Calculated properties

[r2SCAN meta-GGA] an extra Bi atom in amorphous La2O3, mean over cells' lowest sites (remark: not checked against measurements; a learned potential made the glass; charge or spin leaves the guest in some cells; a charge between them is left out, as it didn't stay on the guest): (3+/5+) thermodynamic transition level above the valence band edge = 0.28 eV
[DD-RSH-CAM] rhombohedral LiNbO₃ [R3c], Pt_Li (remark: spin-orbit coupling matters here, and is left out; less sure for a partly filled d or f shell; the carriers may be the host's own; a charge may not be stable; a less sure level): (2-/-) thermodynamic transition level above the valence band edge = 5.57 eV, (2-/-) thermodynamic transition level below the conduction band edge = 0.63 eV
[PBEsol on r2SCAN geometries] additional molybdenum atom in the amorphous Na₂Si₂O₅ matrix, averaged over the lowest-energy site in each cell (remark: not checked against measurements; a learned potential made the glass): (2+/3+) thermodynamic transition level above the valence band edge = 1.59 eV, (+/2+) thermodynamic transition level above the valence band edge = 2.17 eV
[r2SCAN meta-GGA] rutile GeO₂, Pt_Ge, spin magnetic moments of 1 and 0 μB in charge states +1 and 0, respectively (remark: this method missed its lab check): (0/+) thermodynamic transition level above the valence band edge = 0.04 eV, (0/+) thermodynamic transition level below the conduction band edge = 2.46 eV
[DD-r2SCAN] wurtzite GaN, Zn_Ga-As_N complex, lowest-energy structure taken separately for each charge (remark: the spin is unsure; not checked against measurements): (0/+) thermodynamic transition level above the valence band edge = 0.63 eV, pressure coefficient of the (+1/0) transition level relative to the valence band maximum = 3 meV/GPa, rate of change with pressure of EC − ET for the (+1/0) level = 35 meV/GPa
[HISS] monoclinic HfO₂ [P2₁/c], Hᵢ-V_Hf complex, total magnetization (μB): 0 for q = +1, 1 for q = 0, metastable minimum for q = +1 (remark: may be a broken-symmetry spin state; the host itself traps this carrier about as well; this method missed its lab check): (0/+) thermodynamic transition level above the valence band edge = 0.68 eV, (0/+) thermodynamic transition level below the conduction band edge = 5.90 eV
[PBEsol on r2SCAN geometries] additional cobalt atom in the amorphous Si₄O₅N₂ matrix, averaged over the lowest-energy site in each cell (remark: not checked against measurements; a learned potential made the glass): (+/2+) thermodynamic transition level above the valence band edge = 0.46 eV
[HSE06 hybrid DFT] anatase TiO₂, Mn_Ti, spin magnetic moments of 4 and 5 μB in charge states -1 and -2, respectively: (2-/-) thermodynamic transition level above the valence band edge = 3.12 eV, (2-/-) thermodynamic transition level below the conduction band edge = 0.55 eV
[r2SCAN meta-GGA] monoclinic ZrO₂, Cᵢ, total magnetization (μB): 1 for q = +3, 0 for q = +2, metastable minimum for q = +2 (remark: one charge is never the lowest (negative U); this method missed its lab check): (2+/3+) thermodynamic transition level above the valence band edge = 1.81 eV, (2+/3+) thermodynamic transition level below the conduction band edge = 2.34 eV
[DD-r2SCAN] BN [F-43m], Si on B's site next to Si on B's site, in its lowest form at each charge (remark: the pair may not be bound; not checked against measurements): (+/2+) thermodynamic transition level above the valence band edge = 4.46 eV, pressure coefficient of the (+2/+1) transition level relative to the valence band maximum = -1 meV/GPa, rate of change with pressure of EC − ET for the (+2/+1) level = 5 meV/GPa
[r2SCAN+rVV10 on r2SCAN geometries] additional silver atom in the amorphous Al₃O₃N matrix, averaged over the lowest-energy site in each cell (remark: not checked against measurements; a learned potential made the glass; charge or spin leaves the guest in some cells): (+/2+) thermodynamic transition level above the valence band edge = 0.31 eV
[r2SCAN meta-GGA] cubic AlAs, Al_As, spin magnetic moments of 3 and 2 μB in charge states +1 and 0, respectively (remark: this method missed its lab check): (0/+) thermodynamic transition level above the valence band edge = 0.53 eV, (0/+) thermodynamic transition level below the conduction band edge = 1.28 eV
[DD-r2SCAN] β-Si3N4 [P63/m], C on Si's site next to C on Si's site, net spin 0 μB at charge 0 and 1 μB at charge -1, in a metastable form at charge -1 (remark: one charge is never the lowest (negative U); the pair isn't bound at some charges): (-/0) thermodynamic transition level above the valence band edge = 4.23 eV, (-/0) thermodynamic transition level below the conduction band edge = 2.72 eV
[dielectric-dependent range-separated hybrid r2SCAN] Mo-site Ga in free-standing 2H-MoTe₂ single layer (remark: such values missed their lab check): (0/+) thermodynamic transition level above the valence band edge = 0.36 eV, (0/+) thermodynamic transition level below the conduction band edge = 1.55 eV, (+1/0) charge transition level relative to the vacuum level = -5.04 eV, (-/0) thermodynamic transition level above the valence band edge = 1.05 eV, (-/0) thermodynamic transition level below the conduction band edge = 0.85 eV, (0/-1) charge transition level relative to the vacuum level = -4.35 eV
[HISS] α-Al₂O₃, V_O-C_Al complex, spin magnetic moments of 1 and 2 μB in charge states 0 and -1, respectively (remark: it has rearranged away from the named sites; one charge is never the lowest (negative U); the same atoms are lower as another defect; this method missed its lab check): (-/0) thermodynamic transition level above the valence band edge = 4.99 eV, (-/0) thermodynamic transition level below the conduction band edge = 4.45 eV
[r2SCAN meta-GGA] additional iridium atom in the amorphous La₂O₃ matrix, averaged over the lowest-energy site in each cell (remark: not checked against measurements; a learned potential made the glass): (2+/3+) thermodynamic transition level above the valence band edge = 1.30 eV, (+/2+) thermodynamic transition level above the valence band edge = 1.78 eV
[DD-r2SCAN] Si-I, In_Si-Au_Si complex, lowest-energy structure taken separately for each charge (remark: the spin is unsure): (-/0) thermodynamic transition level above the valence band edge = 0.66 eV, pressure coefficient of the (0/-1) transition level relative to the valence band maximum = -3 meV/GPa, rate of change with pressure of EC − ET for the (0/-1) level = -14 meV/GPa
[HISS] wurtzite AlN, V_N-V_Al complex, total magnetization (μB): 1 for q = +1, 0 for q = 0, metastable minimum for q = 0 (remark: this method missed its lab check): (0/+) thermodynamic transition level above the valence band edge = 2.23 eV, (0/+) thermodynamic transition level below the conduction band edge = 4.39 eV
[r2SCAN with HSE06 band edges] B-Ta₂O₅ [C2/c], Pd_Ta (remark: not converged with the cell's size; less sure for a partly filled d or f shell; the carriers may be the host's own; a charge may not be stable; the host's gap is unsure): (+/2+) thermodynamic transition level above the valence band edge = 0.59 eV, (+/2+) thermodynamic transition level below the conduction band edge = 4.15 eV
[r2SCAN+rVV10 with HSE06 band edges] stibnite Sb₂S₃, Cᵢ (remark: a lower state may be missing): (2+/4+) thermodynamic transition level above the valence band edge = 0.63 eV, (2+/4+) thermodynamic transition level below the conduction band edge = 1.20 eV, (2-/2+) thermodynamic transition level above the valence band edge = 0.93 eV, (2-/2+) thermodynamic transition level below the conduction band edge = 0.90 eV
[HSE06 hybrid DFT] diamond (C), V_C-Si_C complex, spin magnetic moments of 1 and 0 μB in charge states -1 and -2, respectively: (2-/-) thermodynamic transition level above the valence band edge = 2.27 eV, (2-/-) thermodynamic transition level below the conduction band edge = 3.02 eV
[HISS] zincblende CdTe, Sb_Cd, spin magnetic moments of 1 and 0 μB in charge states +2 and +1, respectively (remark: this method missed its lab check): (+/2+) thermodynamic transition level above the valence band edge = 0.23 eV, (+/2+) thermodynamic transition level below the conduction band edge = 1.62 eV
[r2SCAN+rVV10 with HSE06 band edges] Mg₃CdTe₄ [P-43m], Taᵢ, ordered alloy (remark: a lower state may be missing; spin-orbit coupling matters here, and is left out; less sure for a partly filled d or f shell; a charge may not be stable; an unsure finite-size correction; the host's gap may be too narrow): (2+/3+) thermodynamic transition level above the valence band edge = 0.20 eV, (2+/3+) thermodynamic transition level below the conduction band edge = 2.55 eV
[r2SCAN+rVV10 with HSE06 band edges] Al₄Sb₃As [P-43m], Znᵢ, ordered alloy (remark: a charge may not be stable; a lower state may be missing; spin-orbit coupling matters here, and is left out): (+/2+) thermodynamic transition level above the valence band edge = 0.24 eV, (+/2+) thermodynamic transition level below the conduction band edge = 1.19 eV
[G₀W₀@r2SCAN + r2SCAN relaxation energies] ScAl7N8 [Cm], interstitial Ar, an ordered alloy (remark: the carriers may be the host's own; a lower state may be missing; a charge may not be stable; the host's gap may be too narrow; not converged with the cell's size; not checked against measurements): (0/+) thermodynamic transition level above the valence band edge = 1.94 eV
[rev-vdW-DF2] Cs_ad on free-standing ML 2H-WSe₂ (remark: a shallow level, mostly set by the cell's size; depends on the cell's size; such values missed their lab check): (0/+) thermodynamic transition level above the valence band edge = 1.25 eV, (0/+) thermodynamic transition level below the conduction band edge = 0.35 eV, (+1/0) charge transition level relative to the vacuum level = -4.06 eV
[HSE06 hybrid DFT] MgZn₃Se₄ [P-43m], C_Mg, ordered alloy (remark: the host's gap may be too narrow): (+/2+) thermodynamic transition level above the valence band edge = 1.06 eV, (+/2+) thermodynamic transition level below the conduction band edge = 1.58 eV, (-/+) thermodynamic transition level above the valence band edge = 1.60 eV, (-/+) thermodynamic transition level below the conduction band edge = 1.04 eV
[DD-r2SCAN] ZnTe [F-43m], Fe on Zn's site, net spin 4 μB at charge 0 and 3 μB at charge -1: (-/0) thermodynamic transition level above the valence band edge = 1.85 eV, (-/0) thermodynamic transition level below the conduction band edge = 0.64 eV
[HSE06 hybrid DFT] rocksalt PbSe [Fm-3m], Crᵢ (remark: a lower state may be missing; spin-orbit coupling matters here, and is left out; less sure for a partly filled d or f shell; a charge may not be stable; this method missed its lab check): (+/2+) thermodynamic transition level above the valence band edge = 0.21 eV, (+/2+) thermodynamic transition level below the conduction band edge = 0.51 eV
[G₀W₀@r2SCAN + r2SCAN+rVV10 relaxation energies] Ge₄Se₃S [P-1], Mo_Ge, at the 2i position of the ordered alloy, a site surrounded by 1 S and 2 Se atoms at 2.53 Å on average (remark: less sure for a partly filled d or f shell; a charge may not be stable; not converged with the cell's size; not checked against measurements): (2-/-) thermodynamic transition level above the valence band edge = 1.25 eV
[DD-RSH-CAM] zircon (ZrSiO₄), Ta_Zr (remark: spin-orbit coupling matters here, and is left out; less sure for a partly filled d or f shell; this method missed its lab check): (0/+) thermodynamic transition level above the valence band edge = 5.51 eV, (0/+) thermodynamic transition level below the conduction band edge = 2.49 eV
[HSE06 hybrid DFT] HfSiO₄ [I4₁/amd], Feᵢ (remark: a lower state may be missing; less sure for a partly filled d or f shell; the host's gap may be too narrow; this method missed its lab check): (2+/3+) thermodynamic transition level above the valence band edge = 1.51 eV, (2+/3+) thermodynamic transition level below the conduction band edge = 5.74 eV, (+/2+) thermodynamic transition level above the valence band edge = 3.83 eV, (+/2+) thermodynamic transition level below the conduction band edge = 3.41 eV, (0/+) thermodynamic transition level above the valence band edge = 5.59 eV, (0/+) thermodynamic transition level below the conduction band edge = 1.65 eV